HfNbPtS6 [No. 156], +1% strain applied along the [11-20] axis | PBEsol+DMFT | largest lasting moment of a d shell in the paramagnet 0.227 μB | largest instantaneous moment of a d shell 1.683 μB | mass enhancement of the quasiparticles 1.167